Computed values

Cu2Au3Ge (P4/mmm), (110) facet, 8.8-Å-thick slab; LDA (remark: doubtful); electronic density of states near the Fermi level (within about 0.2 eV) 0.272 states/eV per atom
Al4CuIr5 (P4/mmm), (110) facet, 4.2-Å-thick slab; LDA; work function 5.14 eV